Computed values

formula & system & method & remark & result \\
\hline
α-cristobalite SiO$_{2}$(101) surface with 4.9 single silanol groups/nm² & reaction O-GaMe2* + N2O → O-GaMe(OMe)* + N2 (oxidant's insertion; following O-H* + GaMe3 → O-GaMe2* + CH4; the grafted Ga is bonded to one O and one OH of the surface), slab area 1.63 nm² per cell & transition-state theory on HSE06-D3(BJ)//r2SCAN+rVV10 with a CCSD(T) cluster correction & not checked against measurements & log10 surface reaction rate constant (s⁻¹, from the adsorbed state, 300 °C) -5.5; log10 surface reaction rate constant (s⁻¹, from the adsorbed state, 400 °C) -2.8 \\
Ge(100)-(2×1), with one H on each dimer atom & etch step (*Ge)2(*GeH)GeF + HF(g) + NH3(g) → (*Ge)2GeF2 + *GeH2 + NH3(g) (HF breaking the Ge-Ge dimer bond, with NH3 as the proton's relay), 1.28 nm² cell & transition-state theory on HSE06-D3(BJ)//r2SCAN+rVV10 with a ωB97M-V cluster correction & r2SCAN+rVV10 missed its lab check on barriers; this method's largest rise lies between other states & log10 of the elementary-step rate constant in s⁻¹ from the adsorbed state at T = 25 °C -1.6; log10 of the elementary-step rate constant in s⁻¹ from the adsorbed state at T = 600 °C 8.0 \\